Computed values

With ωB97X-D3(BJ), we obtain for the transition state of the gas-phase ligand exchange MoO2I2 + BCl3 → MoO2ClI + BCl2I (singlet path, step 2 of 2) a Mo-I distance (bond that the reaction breaks) of 2.97 Å, a Mo-I Mayer bond order (bond that the reaction breaks) of 0.51, a B-Cl distance (bond that the reaction breaks) of 2.45 Å, a B-Cl Mayer bond order (bond that the reaction breaks) of 0.31, a Mo-Cl distance (bond that the reaction forms) of 2.36 Å and a Mo-Cl Mayer bond order (bond that the reaction forms) of 0.79.